Computed values

We ran r2SCAN on orthorhombic RaNb8O14 in No. 55 and found that its shear modulus is 114 GPa and its Young's modulus is 286 GPa.